{"formula": "NiSb2Se4", "sg": "C2/m, No. 12", "xc": "r2SCAN+rVV10", "elastic constant (C11) [GPa]": 56.2, "elastic constant (C12) [GPa]": 25.2, "elastic constant (C13) [GPa]": 19.6, "elastic constant (C22) [GPa]": 97.9, "elastic constant (C23) [GPa]": 20.5, "elastic constant (C33) [GPa]": 25.2}
{"formula": "Ca2CoAlO5", "sg": "P1, No. 1", "xc": "r2SCAN+U", "elastic constant (C44) [GPa]": 78.6, "elastic constant (C55) [GPa]": 72.3, "elastic constant (C66) [GPa]": 68.3, "elastic constant (C14) [GPa]": 1.0, "elastic constant (C15) [GPa]": -0.5, "elastic constant (C16) [GPa]": 3.5}
{"formula": "Cu4AgSn", "sg": "F-43m, No. 216", "xc": "r²SCAN", "elastic constant (C11) [GPa]": 160, "elastic constant (C12) [GPa]": 105, "elastic constant (C44) [GPa]": 40.0}
{"formula": "Er(ClO4)3·H2O", "sg": "P-1, No. 2", "xc": "r²SCAN", "elastic constant (C24) [GPa]": -6.6, "elastic constant (C25) [GPa]": 0.8, "elastic constant (C26) [GPa]": -7.7, "elastic constant (C34) [GPa]": -15.1, "elastic constant (C35) [GPa]": 3.3, "elastic constant (C36) [GPa]": -7.6}